Calculated properties

TaPt<sub>2</sub>Ni (space group I4/mmm, #139) by EAM (force field) (remark: doubtful: it relaxed to a cell whose proportions differ from the given one's by over 8%) -> bulk elastic modulus 213 GPa